Computed values

* reaction Mo(acac)3(g) + 3/2 SiH(CH3)3(g) → Mo(s) + 3 CH3CHCHC(CH3)O(g) + 3/2 SiH2(CH3)2(g) + 3/2 CO2(g), acac: acetylacetonate: RPBE//rev-vdW-DF2 (remark: this method missed its lab check, putting depositions too far uphill) reaction energy without zero-point or thermal corrections 2.10 eV, Gibbs free energy of reaction at 200 °C and 1 bar partial pressure of each gas -1.01 eV, Gibbs free energy of reaction at 300 °C and 1 bar partial pressure of each gas -1.60 eV, Gibbs free energy of reaction at 400 °C and 1 bar partial pressure of each gas -2.19 eV
* reaction Ir(CH2CHCHCH2)Cp(g) + 47/4 O2(g) → Ir(s) + 9 CO2(g) + 11/2 H2O(g): optB88-vdW//rev-vdW-DF2 (remark: this method missed its lab check, putting depositions too far uphill) reaction energy without zero-point or thermal corrections -50.60 eV, Gibbs free energy of reaction at 200 °C and 1 bar partial pressure of each gas -51.18 eV, Gibbs free energy of reaction at 300 °C and 1 bar partial pressure of each gas -51.38 eV, Gibbs free energy of reaction at 400 °C and 1 bar partial pressure of each gas -51.58 eV
* reaction Ru(acac)2(CO)2(g) + 18 N2O(g) → Ru(s) + 12 CO2(g) + 7 H2(g) + 18 N2(g), acac: acetylacetonate: RPBE//rev-vdW-DF2 (remark: this method missed its lab check, putting depositions too far uphill) reaction energy without zero-point or thermal corrections -41.83 eV, Gibbs free energy of reaction at 200 °C and 1 bar partial pressure of each gas -55.77 eV, Gibbs free energy of reaction at 300 °C and 1 bar partial pressure of each gas -58.22 eV, Gibbs free energy of reaction at 400 °C and 1 bar partial pressure of each gas -60.71 eV
* reaction Rh(acac)3(g) + 9/2 N2H4(g) → Rh(s) + 9 HCN(g) + 6 CO(g) + 15 H2(g), acac: acetylacetonate: optB88-vdW//rev-vdW-DF2 (remark: this method missed its lab check, putting depositions too far uphill) reaction energy without zero-point or thermal corrections 19.06 eV, Gibbs free energy of reaction at 200 °C and 1 bar partial pressure of each gas -1.87 eV, Gibbs free energy of reaction at 300 °C and 1 bar partial pressure of each gas -5.34 eV, Gibbs free energy of reaction at 400 °C and 1 bar partial pressure of each gas -8.83 eV
* formation of solid MoSi2 from MoI4(g) and 9 SiH2Cl2(g) with release of SiI4(g), 6 SiHCl3(g) and 6 H2(g): RPBE//rev-vdW-DF2 (remark: this method missed its lab check, putting depositions too far uphill) reaction energy without zero-point or thermal corrections -2.62 eV, Gibbs free energy of reaction at 200 °C and 1 bar partial pressure of each gas -3.67 eV, Gibbs free energy of reaction at 300 °C and 1 bar partial pressure of each gas -3.84 eV, Gibbs free energy of reaction at 400 °C and 1 bar partial pressure of each gas -4.02 eV
* net deposition reaction Ni(CH2CHCH2)2 (g) + 2⁄3 Si3H8 (g) -> NiSi2 (s) + 2 CH3CHCH2 (g) + 5⁄3 H2 (g): RPBE//rev-vdW-DF2 (remark: this method missed its lab check, putting depositions too far uphill) reaction energy without zero-point or thermal corrections -2.77 eV, Gibbs free energy of reaction at 200 °C and 1 bar partial pressure of each gas -3.81 eV, Gibbs free energy of reaction at 300 °C and 1 bar partial pressure of each gas -4.04 eV, Gibbs free energy of reaction at 400 °C and 1 bar partial pressure of each gas -4.27 eV
* the reaction Co(iPr-dad)2(g) + 3/2 Si2Cl6(g) → CoSi(s) + 2 SiCl2(g) + 2 CH3CN(g) + 3/2 C2H4(g) + 9/2 C2H2(g) + 5 HCl(g) + 2 NH3(g), iPr-dad: 1,4-diisopropyl-1,4-diazabutadiene: rev-vdW-DF2 (remark: this method missed its lab check, putting depositions too far uphill) reaction energy without zero-point or thermal corrections 19.91 eV, Gibbs free energy of reaction at 200 °C and 1 bar partial pressure of each gas 7.42 eV, Gibbs free energy of reaction at 300 °C and 1 bar partial pressure of each gas 5.13 eV, Gibbs free energy of reaction at 400 °C and 1 bar partial pressure of each gas 2.84 eV